{"compound": "tetragonal Bi4Ti3O12", "system": "at 7.5 gigapascals", "method": "r2SCAN0", "k (589 nm)": 0.000}
{"compound": "cubic W", "space_group": "No. 227", "system": "(001) in-plane biaxial strain of +0.75%", "method": "vdW-DF3-opt2", "DOS within ~0.2 eV of EF [states/eV per atom]": 1.371, "E_strained − E_unstrained [meV atom⁻¹]": 0.583, "mean in-plane normal stress in the tension-positive convention [GPa]": 1.070}
{"compound": "InB3NP3", "space_group": "Pm", "system": "at 3 GPa", "method": "SOGGA", "computed band-gap energy [eV]": 0.00}
{"compound": "tetragonal MgCu2TiO4", "space_group": "No. 82", "method": "MACE-MPA-0 (machine-learned potential)", "remark": "without LO-TO splitting", "ω_max(Γ) [cm⁻¹]": 665}
{"compound": "orthorhombic InAl5P6", "space_group": "No. 21", "method": "GFN1-xTB (tight binding)", "mean atomic volume [Å³ per atom]": 22.3}
{"compound": "AuIn2", "space_group": "Fm-3m", "system": "+3.6% shear strain between [001] and [110]", "method": "rev-vdW-DF2", "remark": "doubtful: the k-mesh, or the interpolation on it, may be too coarse", "DOS within ~0.2 eV of EF [states/eV per atom]": 0.348, "⟨vF⟩ [10⁵ m/s]": 11.23}
{"compound": "trigonal HfMoSe3Te", "space_group": "No. 156", "method": "vdW-DF2", "mean atomic volume [Å³ per atom]": 27.4}
{"compound": "orthorhombic TiRhPtCu", "space_group": "No. 47", "system": "at 3 gigapascals", "method": "PBEsol", "DOS within ~0.2 eV of EF [states/eV per atom]": 0.208, "⟨vF⟩ [10⁵ m/s]": 4.092}